DFT results

At the HSE06-D3//r2SCAN+rVV10 level, HF adsorbed on α-quartz SiO2(10-10) with 7.6 vicinal silanols per nm² (coverage 0.76 per nm², intact) (remark: the same calculation in r2SCAN+rVV10 missed its lab check) shows an adsorption energy (negative if bound) of -0.62 eV. According to ωB97M-V//r2SCAN+rVV10, P(OMe)3 adsorbed on hydroxylated α-Al2O3(0001), with 15.3 bridging OH per nm² (coverage 0.73 per nm², intact) (remark: not checked against measurements) has an adsorption energy (negative if bound) of -0.84 eV. At the r2SCAN+rVV10 level, SiH3(NMe2) adsorbed on Si(111), with one H on each top Si atom (coverage 0.87 per nm², intact) (remark: not checked against measurements) shows an adsorption energy (negative if bound) of -0.28 eV. According to RPA@PBEsol//r2SCAN+rVV10, BCl3 adsorbed on the clean m-HfO2(-111) surface (coverage 0.76 per nm², intact) (remark: not checked against measurements) has an adsorption energy (negative if bound) of -2.72 eV. At the vdW-DF2 level, SiMe3(OH) adsorbed on bare Ru(0001) (coverage 0.99 per nm², intact) (remark: the same calculation in r2SCAN+rVV10 missed its lab check) shows an adsorption energy (negative if bound) of -0.69 eV. According to optB88-vdW//rev-vdW-DF2, CH3CH(CH3)OH on Mo(110) (remark: the same calculation in rev-vdW-DF2 missed its lab check) has an adsorption energy (negative if bound) of -1.08 eV and a formation energy (against CH4(g), H2O(g) and H2(g)) of 1.04 eV.